{"compound": "Cd2Hg2ZnTe5", "space_group": "R3m", "system": "+0.75% biaxial strain in the (0001) plane", "method": "DFT-PBEsol", "energy relative to the unstrained structure [meV/atom]": 0.851, "average in-plane stress (tensile positive) [GPa]": 0.547}
{"compound": "Pb2HfTiO6", "space_group": "Fm-3m", "system": "+1.5% biaxial strain in the (001) plane", "method": "SevenNet-l3i5 (machine-learned potential)", "energy relative to the unstrained structure [meV/atom]": 5.732, "average in-plane stress (tensile positive) [GPa]": 4.441}
{"compound": "PdAg2Cu3Sn2", "space_group": "Pm", "system": "-1.6% uniaxial strain along [100]", "method": "DFT (LDA)", "remark": "doubtful", "energy relative to the unstrained structure [meV/atom]": 1.025}
{"compound": "selenium disulphide", "space_group": "C2", "system": "-1% biaxial strain in the (010) plane", "method": "PET-MAD-S 1.6+D3(BJ) (machine-learned potential)", "remark": "doubtful: it relaxed to a cell whose proportions differ from the given one's by over 8%", "energy relative to the unstrained structure [meV/atom]": 0.593, "average in-plane stress (tensile positive) [GPa]": -0.410}
{"compound": "Cu2InGaO4", "space_group": "P-3m1", "system": "+1.2% biaxial strain in the (0001) plane", "method": "MACE-MPA-0+D3(BJ) (machine-learned potential)", "energy relative to the unstrained structure [meV/atom]": 2.416, "average in-plane stress (tensile positive) [GPa]": 2.530}
{"compound": "PbSiGe2", "space_group": "P3m1", "system": "+1% biaxial strain in the (0001) plane", "method": "PET-OMAD-S (machine-learned potential)", "energy relative to the unstrained structure [meV/atom]": 1.832, "average in-plane stress (tensile positive) [GPa]": 1.116}
{"compound": "Pb2ZrTiO6", "space_group": "I4/m", "system": "-1.2% biaxial strain in the (001) plane", "method": "DFT-PBEsol", "energy relative to the unstrained structure [meV/atom]": 3.494, "average in-plane stress (tensile positive) [GPa]": -3.549}
{"compound": "ZnMn2Se4", "space_group": "Fd-3m", "system": "+1.2% biaxial strain in the (001) plane", "method": "MACE-MPA-0 (machine-learned potential)", "energy relative to the unstrained structure [meV/atom]": 1.007, "average in-plane stress (tensile positive) [GPa]": 0.614}